Computed values

According to r²SCAN, a thin (001)-oriented layer of Pt₆Ni₂Al (film thickness ~8 Å, plane indexed on the ordered lattice, Rh replacing the outermost Pt atoms) has a computed band gap Eg of 0.0 eV.

According to MS-B86bl, Pd5Zn (P-62m) has a computed band gap Eg of 0.0 eV.

According to HSE, AuAsTe (C2/m, #12) has a computed band gap Eg of 0.0 eV.

According to HSEsol, a thin (100)-oriented layer of SrPd₂InSn (film thickness ~9 Å, plane indexed on the ordered lattice, Pb replacing the outermost Sn atoms) has a computed band gap Eg of 0.0 eV.

At the r²SCAN level, the (010) surface of TaIr₂ (Cmmm, #65) (12.0-Å-thick slab) shows a computed band gap Eg of 0.0 eV.

At the HSE level, the (110) surface of CuAlGe (F-43m, #216) (4.1-Å-thick slab) shows a computed band gap Eg of 0.0 eV.

According to HSEsol, the (100) surface of ZrNb₂C₂ (Immm, #71) (8.1-Å-thick slab) has a computed band gap Eg of 0.0 eV.

At the GGA-PBEsol level, a (111) film of YbSn3 (about 11 Å thick, with In for the outermost Sn) (remark: 4f levels left out) shows a computed band gap Eg of 0.0 eV.

At the HSE level, the (10-10) surface of PtB (P-3m1, #164) (8.0-Å-thick slab) shows a computed band gap Eg of 0.0 eV.

At the HISS level, UNCl (P4/nmm) (remark: doubtful) shows a computed band gap Eg of 2.1 eV.

According to N12, the (010) surface of CdHg₂Te₃ (Cc, #9) (20.7-Å-thick slab) has a computed band gap Eg of 0.3 eV.

According to TASK, the (100) surface of CdHg4S2Se3 (I-4m2) (4.3 Å film) has a computed band gap Eg of 1.9 eV.

According to GGA-PBEsol, the (010) surface of IrAsTe (Pca2₁, #29) (12.3-Å-thick slab) has a computed band gap Eg of 0.5 eV.

According to HSE, Sr₄STe₂Se (Cmmm, #65) has a computed band gap Eg of 2.7 eV.

At the optB88-vdW level, the (10-10) surface of Mg₃Y₂Au₄ (P-3m1, #164) (8.2-Å-thick slab) shows a computed band gap Eg of 0.0 eV.

At the GGA-PBEsol level, the (100) surface of HgSe (Pmmn, #59) (6.5-Å-thick slab) shows a computed band gap Eg of 0.7 eV. In experiments on bulk HgSe (F-43m), the band gap is 0.0 eV (zero-gap material).

At the r²SCAN level, TlTaSe₃ (Pnma, #62) shows a computed band gap Eg of 0.5 eV.

According to HSE, the (101) surface of LaZnPO (P4/nmm, #129) (7.3-Å-thick slab) has a computed band gap Eg of 2.0 eV. As measured, bulk LaZnPO (P4/nmm) has a band gap of 1.5 eV (approximate).

At the DFT-LDA level, the (110) surface of ZrTiPd₂ (P4/mmm, #123) (10.8-Å-thick slab) shows a computed band gap Eg of 0.0 eV.

At the HSEsol+SOC level, the (100) surface of AgVF₆ (C2/m, #12) (3.9-Å-thick slab) shows a computed band gap Eg of 2.2 eV.

According to HSE, the (11-20) surface of Mg₂CdZnO₄ (P3m1, #156) (8.3-Å-thick slab) has a computed band gap Eg of 2.9 eV.

According to r²SCAN, the (11-20) surface of SrHfP₂ (R3m, #160) (11.5-Å-thick slab) has a computed band gap Eg of 0.2 eV.

According to DFT-LDA, CsRhSe₂ (R-3m, #166) has a computed band gap Eg of 0.7 eV.

At the HSE level, the (110) surface of Ca₂Ag (Pnma, #62) (5.3-Å-thick slab) shows a computed band gap Eg of 0.0 eV.